First-principles data

When a Ge vacancy near the interface of SiO2 on relaxed Si0.75Ge0.25(001) (7.9 Å into the Si0.75Ge0.25 from interface 1, at a site bonded to 1 Ge + 3 Si) is calculated with DFT-HSE06 (remark: one site in one model; not converged with the cell's size; this method missed its lab check), the thermodynamic charge transition level ε(-1/-2) referenced to the Si₀.₇₅Ge₀.₂₅ valence band maximum is 0.80 eV, the (-1/-2) charge transition level below the CBM of Si₀.₇₅Ge₀.₂₅ is 0.20 eV, the trap energy ET − EV for the -1/-2 transition, with respect to the a-SiO₂ valence band is 4.97 eV and the EC − Et (-1/-2, a-SiO₂) is 2.50 eV.